formula & system & theory & result \\
\hline
aniline adsorbed on bare NiAl(110) & adsorbed without dissociation, 1.08/nm² & vdW-DF2 & shortest bond from adsorbate N to surface Al 2.28 Å \\
N$_2$(ads) on Al$_3$Ti(110) with Al termination & - & rev-vdW-DF2 & shortest bond from adsorbate N to surface Al 1.95 Å; shortest bond from adsorbate N to surface Ti 2.14 Å; N-N bond length within the adsorbate 1.44 Å \\
DMATMS/Al(111) adsorption system with a bare substrate surface & adsorbed without dissociation, 0.91/nm² & r2SCAN+rVV10 & shortest bond from adsorbate N to surface Al 2.22 Å; largest change in Si-N bond length on adsorption 0.098 Å; largest change in C-N bond length on adsorption 0.039 Å; largest change in Si-C bond length on adsorption -0.012 Å \\